Simulation summary

| Compound | Symmetry | System | Theory | Remark | Result |
|---|---|---|---|---|---|
| Ag5Cu3 (11-20) surface | R3m, rhombohedral | 7.0-Å-thick slab | DFT-r2SCAN | - | vacuum work function 4.17 eV |
| AuBi2Sb (10-10) surface | R-3m, rhombohedral | 3.7-Å-thick slab | r²SCAN+D4+SOC | - | vacuum work function 4.40 eV |
| MnAu2Ag | I-4m2, tetragonal | - | DFT-PBEsol | without LO-TO splitting | highest phonon wavenumber at q = 0 (without LO–TO splitting) 182 cm-1 |
| SnTeS4 | - | free-standing 2D crystal | DFT-r2SCAN | - | ionization energy 6.15 eV |
| CdZn2SeTe2 | I-4m2, tetragonal | neutral Se-site vacancy (V_{Se}), 30 atoms per supercell | DFT-HSE06 | - | calculated largest spacing between adjacent energy levels near the Fermi level 2.043 eV; calculated E_LUMO − E_HOMO 2.043 eV |
| CdZnGeO4 | I212121, orthorhombic | - | DFT-r2SCAN | - | unit-cell edge length a 6.918 Å; lattice parameter b 7.024 Å; c-axis length 7.586 Å |
| GdRuSi (100) surface | P4/nmm, tetragonal | 10.4-Å-thick slab | DFT (LDA) | doubtful: it includes the strain energy of another functional's geometry | γ_surf 1.82 J/m^2 |
| Cs3CoH6 | Fm-3m | - | DFT-PBEsol | - | lowest q = 0 optical phonon frequency ν_opt (minus sign if imaginary) 64.35 cm-1; ε∞ (isotropic average) 4.270; long-wavelength index of refraction (isotropic average) 2.067; optical anisotropy Δn (ne − no) 0.000 |
| YSc2In3N6 | P4/mmm, tetragonal | La atom occupying an Y lattice site (La_{Y}), site fraction 1/4 | DFT-HSE06 | - | calculated largest spacing between adjacent energy levels near the Fermi level 1.086 eV; calculated E_LUMO − E_HOMO 1.086 eV |
| WHfTe4 | Cm, monoclinic | - | rVV10 | - | near-Fermi-level density of states (DOS, window half-width ≈ 0.4 eV) 0.686 states/eV per atom; Voigt–Reuss–Hill shear modulus 20.25 GPa; VRH Young's modulus 52.05 GPa; Poisson's ratio from the Hill-averaged bulk and shear moduli 0.285 |
| La8P3Se5 | R-3m, rhombohedral | neutral Se-site vacancy (V_{Se}) (site 1 of 3), 32-atom supercell, elemental reference states | DFT (LDA) | doubtful: it includes the strain energy of another functional's geometry | E_form 4.88 eV |
| NiSiP2 | P-4m2, tetragonal | neutral P-on-Ni antisite (P_{Ni}), 32 atoms per supercell | DFT-r2SCAN | - | near-Fermi-level density of states (DOS, window half-width ≈ 0.4 eV) 0.328 states/eV per atom |